First-principles data

According to DFT (PBEsol), SrThCl6 (R-3) (+1.5% shear strain between [11-20] and [0001]) has an elastic strain energy of 0.217 meV per atom and a stress in shear of 0.144 GPa. At the r2SCAN meta-GGA level, InGaBP3 (P63mc, No. 186) (biaxially strained by -3% in the (0001) plane, cell otherwise fixed) shows an elastic strain energy of 22.77 meV per atom and a mean biaxial stress (tension positive) of -6.810 GPa. At the PET-OMAD-S (machine-learned potential) level, Cs2AgRhCl6 (P-3m1) (-1% biaxial strain in the (10-10) plane) shows an elastic strain energy of 0.376 meV per atom and a mean biaxial stress (tension positive) of -0.222 GPa. At the DFT (PBEsol) level, L10 AuCu (P4/mmm) (-2.4% uniaxial strain along [001], other dimensions held) (remark: doubtful: the k-mesh, or the interpolation on it, may be too coarse) shows an elastic strain energy of 5.682 meV per atom and a σ_uniaxial (tensile > 0) of -4.940 GPa. According to EAM (force field), CoPdNi4 (Cmmm, No. 65) ((001)-plane biaxial strain: +1.5%) has an elastic strain energy of 2.547 meV per atom and a mean biaxial stress (tension positive) of 2.209 GPa. At the r2SCAN meta-GGA level, ordered AlAs0.2Sb0.8 (R3m, No. 160) ((0001)-plane biaxial strain: -1.6%) shows an elastic strain energy of 6.000 meV per atom and a mean biaxial stress (tension positive) of -2.180 GPa. At the r2SCAN meta-GGA level, ordered Mg0.5Cd0.5PtIn (P-4m2, No. 115) ((001)-plane biaxial strain: -1%) (remark: doubtful) shows an elastic strain energy of 1.577 meV per atom. At the DFT (PBEsol) level, Zn7Se4S2Te (Cm) (+1.8% shear strain between [001] and [010]) shows an elastic strain energy of 0.901 meV per atom and a stress in shear of 0.725 GPa. According to rigid-ion Morse (force field), h-BN-type MgO ((11-20)-plane biaxial strain: -0.75%) has an elastic strain energy of 0.554 meV per atom and a mean biaxial stress (tension positive) of -1.044 GPa. According to MACE-MPA-0 (machine-learned potential), ScNbO4 (C2/m, No. 12) ((001)-plane biaxial strain: +2.4%) has an elastic strain energy of 14.58 meV per atom and a mean biaxial stress (tension positive) of 6.564 GPa. According to BLYP, ordered Mg0.4Cd0.6S0.6Se0.4 (R3m, No. 160) ((0001)-plane biaxial strain: +3%) has an elastic strain energy of 13.55 meV per atom and a mean biaxial stress (tension positive) of 2.585 GPa. At the DFT (PBEsol) level, Ba2InO3F (P4/nmm, No. 129) (biaxially strained by +2% in the (001) plane, cell otherwise fixed) shows an elastic strain energy of 8.606 meV per atom and a mean biaxial stress (tension positive) of 3.847 GPa. At the HSE06 hybrid DFT level, ZnMoN2 (P63mc, No. 186) ((10-10)-plane biaxial strain: +2%) shows an elastic strain energy of 15.38 meV per atom and a mean biaxial stress (tension positive) of 11.43 GPa. According to DFT (PBEsol), scheelite SrWO4 (I41/a, No. 88) (+0.8% uniaxial deformation along [110]) has an elastic strain energy of 0.266 meV per atom and a σ_uniaxial (tensile > 0) of 0.733 GPa. According to r²SCAN+D3(BJ)-ATM, kesterite Ag2ZnSiS4 (+1.6% axial strain along [110] at fixed cross-section) has an elastic strain energy of 1.729 meV per atom and a σ_uniaxial (tensile > 0) of 1.675 GPa. According to DFT (PBEsol), Cu2ZnGeTe4 (I-4, No. 82) ((001)-plane biaxial strain: -1.5%) has an elastic strain energy of 2.652 meV per atom and a mean biaxial stress (tension positive) of -1.106 GPa. At the MACE-MPA-0 (machine-learned potential) level, TiVGe (I4/mmm, No. 139) (-0.5% uniaxial deformation along [100]) shows an elastic strain energy of 0.136 meV per atom and a σ_uniaxial (tensile > 0) of -0.584 GPa. At the PET-OMat-S (machine-learned potential) level, Fe5Ga (C2/m, No. 12) (+1.6% uniaxial deformation along [010]) shows an elastic strain energy of 1.755 meV per atom and a σ_uniaxial (tensile > 0) of 2.971 GPa. According to MACE-MPA-0 (machine-learned potential), rock-salt CdS (Fm-3m) (+0.5% uniaxial strain along [111]) has an elastic strain energy of 0.128 meV per atom and a σ_uniaxial (tensile > 0) of 0.396 GPa. According to r2SCAN meta-GGA, YSc2InN4 (Pmmm, No. 47) (biaxially strained by +2.25% in the (010) plane, cell otherwise fixed) has an elastic strain energy of 16.54 meV per atom and a mean biaxial stress (tension positive) of 9.142 GPa. At the GAM level, InAl2N3 (Imm2) (+1% biaxial strain in the (010) plane) shows an elastic strain energy of 2.427 meV per atom and a mean biaxial stress (tension positive) of 3.380 GPa. At the r2SCAN meta-GGA level, ordered Hg0.2Zn0.8Se0.4Te0.6 (R3m, No. 160) (-2.4% uniaxial deformation along [11-20]) shows an elastic strain energy of 3.143 meV per atom and a σ_uniaxial (tensile > 0) of -1.546 GPa. According to MACE-MPA-0 (machine-learned potential), Ga7P3As3Sb (R3m, No. 160) (+1.2% uniaxial deformation along [0001]) has an elastic strain energy of 1.175 meV per atom and a σ_uniaxial (tensile > 0) of 1.349 GPa. According to DFT (PBEsol), chalcopyrite CdGeP2 (I-42d, No. 122) ((001)-plane biaxial strain: -1%) has an elastic strain energy of 1.386 meV per atom and a mean biaxial stress (tension positive) of -1.017 GPa.